Calculated properties

With r²SCAN on HSE06 geometries, we obtain for Ba on Hf's site next to Ba on Hf's site in monoclinic HfO2 (P21/c) (charge -1, spin 1/2, about C1 symmetry, nucleus: Hf with 7 O at 2.07 to 2.32 Å, 3.79 Å from the atom with the most spin) (remark: this charge is never the stable one; the isotropic part lacks core polarization) an isotropic component of the ¹⁷⁷Hf hyperfine tensor of 9.68 MHz and an axial part (A∥ − A_iso)/2 of the ¹⁷⁷Hf hyperfine tensor of 4.04 MHz.